Relaxed structures from a DFT study of the reaction Si2H6* → SiH3SiH2* + H* on Ir(211) precovered with 1.6 acac per nm²

They can include metastable forms and reference structures, such as a clean host or a free molecule. Learned potentials proposed many of the starting structures, and made any amorphous part.

A slab (C15H21Ir120O6), relaxed in rev-vdW-DF2 with the first 60 atoms held:
162
Lattice="13.643 0 0 -2.7286 13.3674 0 0 0 27.5" pbc="T T F"
Ir 6.822 0 6
Ir -0.273 1.337 6
Ir 6.276 2.674 6
Ir -0.819 4.01 6
Ir 5.73 5.347 6
Ir -1.364 6.684 6
Ir 5.184 8.02 6
Ir -1.91 9.357 6
Ir 4.639 10.694 6
Ir -2.456 12.031 6
Ir 2.183 0.446 6.788
Ir 8.732 1.782 6.788
Ir 1.637 3.119 6.788
Ir 8.186 4.456 6.788
Ir 1.091 5.792 6.788
Ir 7.64 7.129 6.788
Ir 0.546 8.466 6.788
Ir 7.094 9.803 6.788
Ir 0 11.14 6.788
Ir 6.549 12.476 6.788
Ir 11.187 0.891 7.575
Ir 4.093 2.228 7.575
Ir 10.642 3.565 7.575
Ir 3.547 4.901 7.575
Ir 10.096 6.238 7.575
Ir 3.002 7.575 7.575
Ir 9.55 8.912 7.575
Ir 2.456 10.248 7.575
Ir 9.004 11.585 7.575
Ir 1.91 12.922 7.575
Ir 0 0 8.363
Ir 6.549 1.337 8.363
Ir -0.546 2.674 8.363
Ir 6.003 4.01 8.363
Ir -1.091 5.347 8.363
Ir 5.457 6.684 8.363
Ir -1.637 8.02 8.363
Ir 4.912 9.357 8.363
Ir -2.183 10.694 8.363
Ir 4.366 12.031 8.363
Ir 9.004 0.446 9.151
Ir 1.91 1.782 9.151
Ir 8.459 3.119 9.151
Ir 1.364 4.456 9.151
Ir 7.913 5.792 9.151
Ir 0.819 7.129 9.151
Ir 7.367 8.466 9.151
Ir 0.273 9.803 9.151
Ir 6.822 11.14 9.151
Ir -0.273 12.476 9.151
Ir 4.366 0.891 9.938
Ir 10.914 2.228 9.938
Ir 3.82 3.565 9.938
Ir 10.369 4.901 9.938
Ir 3.274 6.238 9.938
Ir 9.823 7.575 9.938
Ir 2.729 8.912 9.938
Ir 9.277 10.248 9.938
Ir 2.183 11.585 9.938
Ir 8.732 12.922 9.938
Ir 6.795 0 10.714
Ir 13.342 1.332 10.713
Ir 6.246 2.671 10.722
Ir 12.801 4.011 10.71
Ir 5.706 5.344 10.713
Ir 12.244 6.676 10.718
Ir 5.157 8.011 10.721
Ir 11.701 9.357 10.722
Ir 4.617 10.689 10.709
Ir 11.157 12.022 10.721
Ir 8.705 1.775 11.447
Ir 6.528 12.466 11.448
Ir 2.149 0.438 11.458
Ir 1.614 3.113 11.455
Ir 8.162 4.452 11.451
Ir 1.053 5.79 11.467
Ir 7.609 7.134 11.483
Ir 0.504 8.46 11.458
Ir 7.071 9.792 11.485
Ir -0.026 11.137 11.454
Ir 11.186 0.879 12.296
Ir 4.111 2.192 12.303
Ir 10.651 3.562 12.265
Ir 3.555 4.899 12.26
Ir 10.109 6.227 12.321
Ir 3.006 7.61 12.298
Ir 9.544 8.91 12.292
Ir 2.456 10.252 12.261
Ir 9.009 11.594 12.345
Ir 1.915 12.923 12.296
Ir 13.64 0.005 13.111
Ir 6.563 1.337 13.145
Ir -0.524 2.684 13.096
Ir 6.003 4.018 13.147
Ir 12.547 5.349 13.131
Ir 5.456 6.669 13.12
Ir -1.636 8.013 13.12
Ir 4.912 9.362 13.108
Ir -2.163 10.697 13.139
Ir 4.362 12.036 13.111
Ir 8.41 3.112 13.748
Ir 8.961 0.426 13.762
Ir 1.894 1.789 13.78
Ir 1.343 4.452 13.78
Ir 7.918 5.773 13.774
Ir 0.832 7.143 13.794
Ir 7.334 8.455 13.834
Ir 0.235 9.78 13.765
Ir 6.766 11.173 13.77
Ir -0.33 12.491 13.768
Ir 10.863 2.239 14.514
Ir 3.718 3.574 14.503
Ir 3.188 6.189 14.507
Ir 9.789 7.555 14.55
Ir 2.094 11.562 14.53
Ir 4.297 0.887 14.559
Ir 10.284 4.855 14.593
Ir 2.662 8.898 14.589
Ir 9.194 10.233 14.589
Ir 8.691 12.939 14.579
O 6.796 8.425 15.907
H 0.526 1.396 16.35
H 5.067 11.537 16.285
O 3.166 9.667 16.39
C 2.987 11.019 16.384
C 11.67 2.285 16.483
C 10.337 2.864 16.547
H 12.501 2.997 16.539
O 10.29 4.234 16.511
O 9.909 7.994 16.49
C 9.823 9.344 16.533
H -2.525 13.015 16.5
O 4.212 0.544 16.63
C 12.071 0.879 16.562
H -1.722 9.778 16.571
C 8.502 9.993 16.586
C 1.591 11.501 16.585
O 8.51 13.235 16.665
C -0.109 0.642 16.842
H 8.221 2.568 16.765
C 7.292 9.178 16.776
H 4.012 12.886 16.784
H 0.913 10.699 16.905
C 4.176 11.803 16.875
H 9.218 1.12 17.143
C 9.159 2.214 17.218
C 11.021 10.003 17.165
H 8.495 10.931 17.155
H 10.889 11.089 17.231
C 1.29 12.794 17.192
H 0.045 0.723 17.934
H 4.363 11.55 17.935
H 5.598 8.812 18.037
C 6.619 9.207 18.113
H 11.162 9.586 18.177
H 9.158 2.506 18.283
H 6.614 10.227 18.522
H -0.345 12.381 18.492
C 0.669 12.813 18.557
H 7.205 8.58 18.808
H 3.326 0.471 18.935
H 1.237 12.182 19.257
